DFT results

1. BiSbTe3 [P2/m], Ti on Bi's site, an ordered alloy: r²SCAN+rVV10 with HSE06 band edges (remark: an unsure finite-size correction; this method missed its lab check on levels) zero-phonon energy for hole capture at a centre of charge 0 0.36 eV, Franck–Condon relaxation energy on hole trapping by the 0 charge state 0.13 eV, avg. phonon energy (h⁺ capture at q = 0) 14 meV, S (Huang–Rhys, lower bound) for h⁺ capture at q = 0 9.6, classical NMP hole-capture barrier (initial charge state 0) 0.09 eV, PL FWHM (300 K, hole capture, initial charge 0) 0.20 eV